When Ru<sub>Ir</sub> in IrNi<sub>2</sub>Ge (No. 123) (1 in 8) is calculated with r2SCAN+SOC, the electronic density of states near the Fermi level (within about 0.4 eV) is 0.814 states/eV per atom.
When the NaMn<sub>3</sub>O<sub>6</sub> (010) surface (No. 12) (16.9 Å film) is calculated with r2SCAN, the average nearest-neighbor distance ⟨d<sub>NN</sub>⟩ is 1.936 angstrom, the slab thickness between the outermost nuclei is 15.51 angstrom and the shortest interatomic distance is 1.824 angstrom.
We ran PBEsol on the BaPd<sub>2</sub>P<sub>4</sub> (100) surface (No. 139) (3.4 Å film) (remark: doubtful) and found that its electronic density of states near the Fermi level (within about 0.2 eV) is 0.314 states/eV per atom.
We ran PBEsol on Se substituting for Sb (site 1 of 3) in Ga7P2As2Sb3 (Cm) (1 in 9) (remark: doubtful) and found that its substitution energy is -0.48 eV.